* D03 Cu3Al, +1% uniaxial strain along [111]: DFT (LDA) near-Fermi-level density of states (DOS, window half-width ≈ 0.2 eV) 0.259 states/eV per atom, Fermi-surface average of vF 11.97 10⁵ m/s, E_strain 0.968 meV per atom, uniaxial tensile stress (negative in compression) 2.870 GPa